Computed values

| Formula | Symmetry | Functional | Result |
|---|---|---|---|
| ordered NBr0.5Cl0.5 | C2/c | r2SCAN+rVV10 | field gradient Vzz (N) -11.4 ×10²¹ V/m²; field gradient's asymmetry (N) 0.00; quadrupole coupling size (N) 5.65 MHz; highest NQR line (N) 4.25 MHz; field gradient Vzz (Br) 129 ×10²¹ V/m²; field gradient's asymmetry (Br) 0.05 |
| Na2RbGeF8 | P2/m | r²SCAN | field gradient Vzz (Rb) 6.09 ×10²¹ V/m²; field gradient's asymmetry (Rb) 0.52; quadrupole coupling size (Rb) 19.6 MHz; highest NQR line (Rb) 10.3 MHz; field gradient Vzz (Na) 0.85 ×10²¹ V/m²; field gradient's asymmetry (Na) 0.61 |
| CoSbS3 | Pnma | r²SCAN | field gradient Vzz (Co) -2.24 ×10²¹ V/m²; field gradient's asymmetry (Co) 0.03; quadrupole coupling size (Co) 22.7 MHz; highest NQR line (Co) 4.87 MHz; field gradient Vzz (Sb) -23.2 ×10²¹ V/m²; field gradient's asymmetry (Sb) 0.19 |
| Sr2Mg2Pt | C2/c | r²SCAN | field gradient Vzz (Sr) 3.02 ×10²¹ V/m²; field gradient's asymmetry (Sr) 0.68; quadrupole coupling size (Sr) 22.3 MHz; highest NQR line (Sr) 3.57 MHz; field gradient Vzz (Mg) 1.67 ×10²¹ V/m²; field gradient's asymmetry (Mg) 0.53 |